DFT results

Within DFT (r2SCAN), Co2NiPdAl4 in R-3m is found to have an ε2^inter(0.5 eV) of 16, an ε2^inter(0.75 eV) of 7.9, an ε2^inter(1 eV) of 9.4, an ε2^inter(1.25 eV) of 8.7, an ε2^inter(1.5 eV) of 8.1 and an ε2^inter(2 eV) of 11.
C9H15N3O in P-1 was studied in r2SCAN+rVV10, where its elastic stiffness constant C44 equals 10.1 GPa, its elastic stiffness constant C55 equals 4.8 GPa, its elastic stiffness constant C66 equals 5.1 GPa, its elastic stiffness constant C14 equals 2.5 GPa, its elastic stiffness constant C15 equals 1.9 GPa and its elastic stiffness constant C16 equals -2.1 GPa.
Sc5PtZn4 in P4/mmm was studied in DFT (r2SCAN), where its PDOS(EF) of scandium 3d orbitals per eV per atom of Sc equals 0.98, its PDOS(EF) of platinum 5d orbitals per eV per atom of Pt equals 0.20 and its PDOS(EF) of zinc 3d orbitals per eV per atom of Zn equals 0.019.
Ca3Pd3In in Cmcm was studied in DFT (r2SCAN), where its ΔHf equals -0.72 eV/atom.